First-principles data

| Crystal | Space group | System | Functional | Remark | Relative energy ΔE with respect to the preferred site at the step [eV] |
|---|---|---|---|---|---|
| Ru | P63/mmc | I atom adsorption on the (0001) surface, I adsorption at the close-packed B ledge (triangular riser), binding to 2 Ru in its edge row, 1 at its foot and 2 in the terrace, line density 1/(8.1 Å), unreconstructed (01-19) vicinal face, terraces of mean width 10.5 Å bounded alternately by A and B ledges | DFT-PBEsol | not checked against measurements; on a coarse k-mesh; may be a saddle | 0.31 |
| Ir | Fm-3m | Cl atom adsorption on the (111) surface, Cl in an hcp site at the close-packed B-type step (triangular microfacet) of unreconstructed vicinal (332), coordinated to 1 step-edge Ir and 2 terrace Ir, terrace width 12.5 Å, one Cl per 8.1 Å of step | DFT-PBEsol | not checked against measurements; on a coarse k-mesh; may be a saddle | 0.61 |